compound & space group & case & method & remark & result \\
\hline
Ti$_2$AlC & No. 194 & carbon-site silver ($\mathrm{Ag_{C}}$) & r²SCAN & - & μ(Ag) 0.0 Bohr magnetons; relaxation volume 12.8 Å^3; minimum Ag-Al distance 2.35 Å; minimum Ag-Ti distance 2.84 Å \\
gas-phase dissociative electron attachment e⁻ + MeCHO → CH2CHO⁻ + H & - & parent molecule: acetaldehyde & CCSD(T)//ωB97X-D3(BJ) & not checked against measurements & 0 K thermochemical threshold energy 2.26 eV \\
adsorbate-free Mo(110) & - & surface Mo atom (bonded to 10 Mo, and to Cl of the adsorbate; level with the adsorbate-free surface's top heavy atom; one of 9 alike) beside reacted SnCl4 (split into Sn (on Mo) and 4 × Cl (on Mo)), 0.89 nm⁻² coverage & r²SCAN ΔSCF on r²SCAN+rVV10 geometries & its lab check passed, but had no case like this; other products may be lower & Mo 3d5/2 binding energy (referenced to the Fermi level, calibrated to one measured line) 227.72 eV; molybdenum 3d5/2 core-electron binding energy shift (ΔCEBE) from the same level in the substrate -0.17 eV; Mo 3d5/2 CLS in the initial-state approximation, relative to the substrate peak -0.03 eV; Mo 3d5/2 core-level shift from the substrate line (final-state part only) -0.14 eV \\
InP & - & indium-site niobium ($\mathrm{Nb_{In}}$), charge state +2 & HSE06 & from a small supercell, whose images affect the defect strongly & d(Nb–P) for the 4 closest P atoms 2.41 Å; harmonic niobium–phosphorus stretch constant for the 4 closest phosphorus atoms 8.7 eV/Å² \\
gaseous Fe(CO)4(NCMe) & - & name: (acetonitrile)tetracarbonyliron & ωB97X-D3(BJ) & - & min. Fe-C distance (centre to ligand) 1.786 Å; longest center-to-ligand Fe–C distance 1.812 Å; Fe–N interatomic distance 1.960 Å; θ$_{min}$(C–Fe–C) 91 deg; max. bond angle C-Fe-C 120 deg; smallest carbon–iron–nitrogen angle 89 deg \\
Hf$_{0.5}$Zr$_{0.5}$O$_2$:Nb,N (Pbcn, Nb cation fraction 12.5%, N anion fraction 6.25%) & - & 0 GPa, Hf$_{14}$Zr$_{14}$Nb$_4$O$_{60}$N$_4$ quasirandom supercell, single configuration & r²SCAN & not checked against measurements & ΔE relative to the polar Pca2_1 phase 30.4 meV per formula unit \\
polar orthorhombic (Pca21) ZrO2 with Ge on 6.25% of the cation sites & - & (001) film at -2% biaxial strain, one quasi-random Zr30Ge2O64 cell, uniform polarization reversal with oxygen crossing the cation planes, through Pbcm & HSE06 on r²SCAN+rVV10 geometries & not checked against measurements & polarization switching barrier 155.8 meV per formula unit \\
m-HfO$_2$ & - & hafnium-site indium paired with the oxygen vacancy ($\mathrm{In_{Hf}}$–$\mathrm{V_{O}}$), charge -1, on the O site with 3 Hf at 2.04 to 2.14 Å, atom: O with 2 Hf at 2.01 to 2.09 Å and 1 In at 2.18 Å, 2.2 Å from the defect & r²SCAN ΔSCF & such values missed their lab check & O 1s core-level shift relative to the same site in the perfect crystal -0.67 eV; O 1s binding energy minus its site-averaged value in the defect-free lattice -0.91 eV; O 1s initial-state CLS vs. the equivalent site in defect-free bulk -0.46 eV; final-state term of the O 1s CLS (referenced to the equivalent site in the defect-free bulk) -0.21 eV \\
reaction MnBr(CO)(g) → MnBr(g) + CO(g) & - & - & CCSD(T)//ωB97X-D3(BJ) & not checked against measurements; spin-contaminated & bond strength (BDE, 0 K) 0.38 eV \\
InGaZnO$_4$ in the amorphous phase & - & Zn atom (bonded to 4 O; 3.19 Å from the defect) at an O vacancy (charge +2; the missing O was bonded to 1 In, 1 Ga and 1 Zn; nearest metals Zn at 2.3 Å, In at 2.6 Å, Ga at 2.7 Å, Zn at 3.2 Å and In at 3.4 Å) & HSE06 on r²SCAN geometries & such values missed their lab check; a learned potential made the glass; the sign means little, as η is near 1 & nuclear quadrupole coupling constant C_Q of ⁶⁷Zn -24.2 MHz \\
bare TiC(100) & - & reaction MoO2Cl2 → MoO2Cl* + Cl*, 1.21 nm² cell & RPBE//r²SCAN+rVV10 & not checked against measurements & ΔE, separated reactants → adsorbed products -0.88 eV \\
4H-SiC & - & silicon-site tungsten ($\mathrm{W_{Si}}$), at a cubic (k) Si lattice site, total spin moment 1 μB in the +1 charge state and 2 μB in the 0 charge state & HISS & from an extrapolated curve; such barriers missed their lab check, and real ones can be far lower & classical barrier for hole capture at charge state 0 (configuration-coordinate diagram) 1.54 eV \\